First-principles data

ThGa (Cmcm, No. 63), at the lattice parameters of ThAl
functional: DFT (r2SCAN)
DOS near E$_F$ (about ±0.2 eV): 0.889 states/eV per atom
mean Fermi velocity ⟨v$_F$⟩: 3.660 10⁵ m/s
G$_{VRH}$: 43.43 GPa
Young's modulus (Voigt–Reuss–Hill average): 107.3 GPa
VRH Poisson's ratio: 0.235
longitudinal acoustic velocity (polycrystalline average): 3.670 km s⁻¹

La$_3$Si$_2$ (P4/mbm, No. 127)
functional: r2SCAN+D4
DOS near E$_F$ (about ±0.2 eV): 1.012 states/eV per atom

TaW (Cmmm, No. 65), [010] axis strained uniaxially by +1%
functional: DFT-PBE
DOS near E$_F$ (about ±0.2 eV): 0.749 states/eV per atom
mean Fermi velocity ⟨v$_F$⟩: 6.362 10⁵ m/s
strain energy per atom: 1.199 meV per atom
σ$_{uniaxial}$ (tensile > 0): 2.292 GPa

Rh (Fm-3m, No. 225)
functional: DFT-PBE
DOS near E$_F$ (about ±0.2 eV): 1.367 states/eV per atom
mean Fermi velocity ⟨v$_F$⟩: 5.850 10⁵ m/s
G$_{VRH}$: 154.3 GPa
Young's modulus (Voigt–Reuss–Hill average): 385.9 GPa
c$_{11}$: 413.5 GPa
c$_{12}$: 179.9 GPa
lab value: shear modulus 153 GPa, Young's modulus 386 GPa (293 K, 99% purity), C11 413 GPa (single crystal), C12 194 GPa (fcc, 300 K)

TaW$_2$CN$_2$ (Amm2, No. 38)
functional: DFT-PBEsol
DOS near E$_F$ (about ±0.2 eV): 0.332 states/eV per atom

CuO, 2D slab, ΔL/L$_0$ = +2.4% along the in-plane direction orthogonal to a shortest lattice vector, other dimensions clamped
functional: DFT (LDA)
DOS near E$_F$ (about ±0.2 eV): 0.458 states/eV per atom
uniaxial stress (tension positive): 2.544 N/m

ReSeTe, 2D slab
functional: DFT-PBEsol
DOS near E$_F$ (about ±0.2 eV): 0.788 states/eV per atom

PdMnSb (F-43m, No. 216), at the lattice parameters of NiMnSb
functional: DFT (LDA)
DOS near E$_F$ (about ±0.2 eV): 0.320 states/eV per atom
mean Fermi velocity ⟨v$_F$⟩: 6.786 10⁵ m/s
near-E$_F$ spin polarization: 27.22 %
largest local magnetic moment (spin contribution): 3.445 μB
lab value: unstrained PdMnSb (half-Heusler, F-43m): ordered moment 3.95 μB (for Mn, spin moment only, XMCD sum rules)

LiPt4Au2Cd (Pmmm), -1.2% biaxial strain in the (001) plane
functional: WC
DOS near E$_F$ (about ±0.2 eV): 0.494 states/eV per atom

omega-Nb
functional: RPBE
remark: doubtful: the k-mesh, or the interpolation on it, may be too coarse
DOS near E$_F$ (about ±0.2 eV): 1.027 states/eV per atom

SnAg$_2$Ga (Fm-3m, No. 225), pressure: 12 GPa
functional: DFT-PBE
DOS near E$_F$ (about ±0.2 eV): 0.399 states/eV per atom
mean Fermi velocity ⟨v$_F$⟩: 12.02 10⁵ m/s

CrNbO$_4$ (Cmmm, No. 65), [010] axis strained uniaxially by +2.25%
functional: WC
DOS near E$_F$ (about ±0.2 eV): 0.182 states/eV per atom
near-E$_F$ spin polarization: 90.94 %
largest local magnetic moment (spin contribution): 2.520 μB

BaHfPt$_2$ (Amm2, No. 38)
functional: DFT-PBE
DOS near E$_F$ (about ±0.2 eV): 0.722 states/eV per atom
mean Fermi velocity ⟨v$_F$⟩: 3.113 10⁵ m/s

PbBi (P4/mmm, No. 123), (110) plane strained biaxially by -3%, remaining dimensions unchanged
functional: PW91
DOS near E$_F$ (about ±0.2 eV): 0.503 states/eV per atom
mean Fermi velocity ⟨v$_F$⟩: 11.55 10⁵ m/s

RuCuAl4 (Cmmm)
functional: DFT-PBEsol
DOS near E$_F$ (about ±0.2 eV): 0.321 states/eV per atom

AuAg$_2$Bi (P-6m2, No. 187)
functional: PBEsol+D3(BJ)
DOS near E$_F$ (about ±0.2 eV): 0.312 states/eV per atom